Calculated properties

r2SCAN meta-GGA gives the monoclinic ClNaO2(1 0 0) surface (space group C2/c) (11.6 Å thick) a surface formation energy of 0.24 J m-2.

r2SCAN meta-GGA predicts that the (11-20) surface of Mg2Au4AgAl (space group R-3m) (9.1 Å film) has a surface formation energy of 0.92 J m-2.

BEEF-vdW gives the trigonal AlLaSi2(11-20) surface (space group P-3m1) (10.4 Å thick) (remark: doubtful: it includes the strain energy of another functional's geometry) a surface formation energy of 0.98 J m-2.

r2SCAN+rVV10 gives the (001) surface of MgFeF4 (space group C2/c) (5.3 Å film) (remark: doubtful: it includes the strain energy of another functional's geometry) a surface formation energy of 0.84 J m-2.

PET-MAD-S 1.6 (machine-learned potential) predicts that the tetragonal ScZn5Zr2(1 0 0) surface (space group I4/mmm) (6.6 Å thick) has a surface formation energy of 1.57 J m-2.

r2SCAN+rVV10 gives the (110) surface of Pb4SnS5 (space group I4/m) (13.1 Å film) a surface formation energy of 0.43 J m-2.

r2SCAN+D3(BJ)+SOC predicts that the hexagonal GeMoRu(11-20) surface (space group P-6m2) (8.4 Å thick) (remark: doubtful: it includes the strain energy of another functional's geometry) has a surface formation energy of 2.75 J m-2.

HSE06 hybrid DFT gives the trigonal Al6NiRh3(11-20) surface (space group P3m1) (6.2 Å thick) (remark: doubtful: it includes the strain energy of another functional's geometry) a surface formation energy of 1.70 J m-2.

DFT (PBEsol) gives the (100) surface of AuCuSn3 (space group P-1) (7.7 Å film) a surface formation energy of 0.62 J m-2.

EAM (force field) gives the orthorhombic Co2Ni3Pd2(1 1 0) surface (space group Imm2) (10.4 Å thick) a surface formation energy of 1.64 J m-2.

r2SCAN+D3(BJ) gives the monoclinic Al2GaN3(1 0 0) surface (space group C2/m) (6.2 Å thick) a surface formation energy of 1.62 J m-2.

MS-PBEl predicts that the orthorhombic Hf2N2TiZr(0 1 0) surface (space group Amm2) (7.5 Å thick) (remark: doubtful: it includes the strain energy of another functional's geometry) has a surface formation energy of 2.28 J m-2.

r2SCAN meta-GGA gives the orthorhombic CrRh(1 0 0) surface (space group Cmmm) (5.7 Å thick) a surface formation energy of 2.87 J m-2.

r2SCAN+SOC predicts that the (110) surface of Cd2OS (space group Cmc21) (3.5 Å film) (remark: doubtful: it includes the strain energy of another functional's geometry) has a surface formation energy of 0.41 J m-2.

GAM gives the hexagonal AlNNbTi(11-20) surface (space group P-6m2) (7.5 Å thick) (remark: doubtful: it includes the strain energy of another functional's geometry) a surface formation energy of 2.59 J m-2.

HISS predicts that the tetragonal BaSr3Zn2(1 1 0) surface (space group P4mm) (11.1 Å thick) (remark: doubtful: it includes the strain energy of another functional's geometry) has a surface formation energy of 0.42 J m-2.

vdW-DF-C09 predicts that the orthorhombic Br3KSr(1 1 0) surface (space group Cmcm) (12.6 Å thick) (remark: doubtful: it includes the strain energy of another functional's geometry) has a surface formation energy of 0.41 J m-2.

HSE06 hybrid DFT predicts that the (111) surface of RhIn2 (space group Fm-3m) (10.9 Å film) (remark: doubtful: it includes the strain energy of another functional's geometry) has a surface formation energy of 0.87 J m-2.

PET-OMat-S (machine-learned potential) predicts that the tetragonal Mg4Se5Zn(1 0 0) surface (space group I-4m2) (4.1 Å thick) has a surface formation energy of 0.34 J m-2.

HSE06 hybrid DFT gives the rhombohedral CHf3N2Zr(11-20) surface (space group R3m) (8.0 Å thick) (remark: doubtful: it includes the strain energy of another functional's geometry) a surface formation energy of 2.61 J m-2.

DFT (PBEsol) predicts that the (110) surface of NaCuC2 (space group P4/mmm) (15.8 Å film) has a surface formation energy of 0.19 J m-2.

r2SCAN meta-GGA gives the (11-20) surface of Sr2AuN (space group R-3m) (7.6 Å film) a surface formation energy of 0.73 J m-2.

r2SCAN+SOC gives the tetragonal Bi3C2Sc6(1 0 1) surface (space group I4/mmm) (13.0 Å thick) (remark: doubtful: it includes the strain energy of another functional's geometry) a surface formation energy of 0.98 J m-2.

DFT (PBEsol) gives the orthorhombic GePtS(1 0 0) surface (space group Pca21) (11.7 Å thick) a surface formation energy of 1.31 J m-2.